{"formula": "isolated Rh atom adsorbed at the B-type ledge of Ag(111) (triangular microfacet geometry)", "xc": "transition-state theory on r²SCAN+rVV10", "remark": "this method missed its lab check on barriers; the adatom is metastable, as it's lower once it enters or rearranges the surface", "rate per path of descending the step by a hop (25 °C) [s⁻¹]": 22, "rate per path of descending the step by a hop (100 °C) [s⁻¹]": 3600, "rate per path of descending the step by a hop (250 °C) [s⁻¹]": 1.2e+06, "rate per path of descending the step by a hop (400 °C) [s⁻¹]": 2.9e+07}
{"formula": "single molybdenum adatom at an A-type step, with its square microfacet, on Au(111)", "xc": "transition-state theory on PBEsol with r²SCAN+rVV10's prefactor", "remark": "the same calculation in r2SCAN+rVV10 missed its lab check on barriers; the adatom is metastable, as it's lower once it enters or rearranges the surface", "rate per path of descending the step by a hop (25 °C) [s⁻¹]": 810, "rate per path of descending the step by a hop (100 °C) [s⁻¹]": 61000, "rate per path of descending the step by a hop (250 °C) [s⁻¹]": 8.5e+06, "rate per path of descending the step by a hop (400 °C) [s⁻¹]": 1.3e+08}
{"formula": "isolated Ti atom adsorbed at the B-type ledge of Pt(111) (triangular microfacet geometry)", "xc": "transition-state theory on RPBE with PBEsol's prefactor", "remark": "the same calculation in r2SCAN+rVV10 missed its lab check on barriers; the adatom is metastable, as it's lower once it enters or rearranges the surface; the program warned about an electronic state", "rate per path of descending the step by a hop (25 °C) [s⁻¹]": 2.5, "rate per path of descending the step by a hop (100 °C) [s⁻¹]": 680, "rate per path of descending the step by a hop (250 °C) [s⁻¹]": 410000, "rate per path of descending the step by a hop (400 °C) [s⁻¹]": 1.4e+07}